DFT results

| Compound | Space group | Functional | Magnetic moment [μB/atom] |
|---|---|---|---|
| RhFeZr2 | Cmmm | OFR2 | 0.19 |